Computed values

CsMg4B3N6 (No. 71) by r²SCAN → magnetic moment per atom 0.00 μB per atom
CuAl2O3(OH) (No. 11) by r²SCAN+D4 → magnetic moment per atom 0.00 μB per atom
Pb2Y7Bi6CdTe24 (R3m) by r²SCAN+rVV10 → magnetic moment per atom 0.00 μB per atom
magnesium tin selenide Mg2Sn5Se12 (No. 10) by r²SCAN → magnetic moment per atom 0.00 μB per atom